Computed values

* tetragonal UCoAs2 in P4/nmm, No. 129: DFT-LDA density of states within about 0.4 eV of the Fermi level 1.803 states/eV per atom, spin polarisation near the Fermi level 36.30 %, largest spin moment on one atom 0.863 μB